Simulation summary

## theta-alumina, aluminum-site hafnium paired with aluminum-site magnesium, charge +1, spin 1/2, on the Al site with 6 O at a mean 1.93 Å and the Al site with 6 O at a mean 1.93 Å, about C1 symmetry, nucleus: O with 2 Al at 1.83 to 1.96 Å and 1 Mg at 2.08 Å, with the most spin
r2SCAN on HSE06 geometries results
remark: HSE06, which gave the structure, may spread the hole too far
quadrupole coupling eQVzz/h of ¹⁷O: -9.14 MHz
net spin on the atom (in its Voronoi cell): 0.575 electrons

## ordered Hf0.5Zr0.5O2 [No. 7], hafnium-site magnesium paired with hafnium-site tungsten, polar orthorhombic phase, Hf and Zr in alternate (001) planes, charge -1, spin 1/2, about C1 symmetry, nucleus: O with 1 W at 2.06 Å, 2 Zr at 2.17 to 2.30 Å and 1 Hf at 2.29 Å, 2.06 Å from the atom with the most spin
r2SCAN on HSE06 geometries results
quadrupole coupling eQVzz/h of ¹⁷O: -1.99 MHz
net spin on the atom (in its Voronoi cell): 0.039 electrons

## ferroelectric orthorhombic hafnium oxide, hafnium-site silicon paired with hydrogen at an interstitial site, charge 0, spin 1/2, about C1 symmetry, nucleus: O with 1 Si at 1.66 Å and 2 Hf at 2.10 to 2.26 Å, 1.66 Å from the atom with the most spin
DD-PBE0 on HSE06 geometries results
remark: this charge is never the stable one; the electron may be partly the host's own; the sign means little, as η is near 1
quadrupole coupling eQVzz/h of ¹⁷O: -3.45 MHz

## tetragonal rutile tin dioxide, tin-site nickel, charge -2, spin 1, about D2h symmetry, nucleus: O with 2 Sn at 1.99 to 2.01 Å and 1 Ni at 2.09 Å, 2.09 Å from the atom with the most spin, mean of 4 alike
r2SCAN on HSE06 geometries results
quadrupole coupling eQVzz/h of ¹⁷O: 5.99 MHz
net spin on the atom (in its Voronoi cell): 0.042 electrons